According to PBEsol, AlSc5N6 [#157] has a volume of 12.7 Å³ per atom.
At the PBEsol level, a sheet of W2MoS5Se (-1% uniaxial strain along a shortest lattice vector) shows a transverse strain in the plane of 0.215 %.
At the SevenNet-0 (machine-learned potential) level, PtCoTi2Si2 [#11] shows a formation energy of -0.95 eV per atom.
At the r2SCAN level, cristobalite-like BPO4 shows a lattice constant a of 4.352 Å, a lattice constant c of 6.659 Å, a density of 2.786 g/cm³ and a mean distance to the nearest neighbour of 1.474 Å. In experiments on it, a = 4.338, c = 6.651 Å (tetragonal, hydrothermally grown) and the density is 2.76 g/cm³ (high-cristobalite type, flotation).